Computed values

Compound; Space group; Case; Method; WF [eV]
CRu3Ta; Pm-3m, No. 221; (310) slab; DFT-PBEsol; 4.60